According to r²SCAN+rVV10, the (201) surface plane of Sb2AsSe (space group #8) (outermost layer Se, subsurface As) has a vacuum work function of 4.89 eV.
At the r²SCAN level, the (001) surface plane of Ba2SmCu3O6 (space group #123) (outermost layer Cu, subsurface 2 O) shows a vacuum work function of 5.78 eV.